Simulation summary

| formula | symmetry | functional | result |
|---|---|---|---|
| trigonal Cs2WF6 | P-3m1, no. 164 | HSE06 hybrid DFT | maximum absolute site-projected moment within W spheres 0.95 Bohr magnetons |
| tetragonal Sr2RhAu3Sn4 | P-4m2, no. 115 | r2SCAN meta-GGA | interband ε2 at 3 eV 11; interband ε2 at 5 eV 6.3 |
| cubic Cu5MgO8 | F-43m, no. 216 | HSE06 hybrid DFT | calculated bandgap 2.16 eV |
| rhombohedral PbPuCl6 | R-3, no. 148 | r²SCAN+rVV10 | formation energy from the elements -1.85 eV/atom |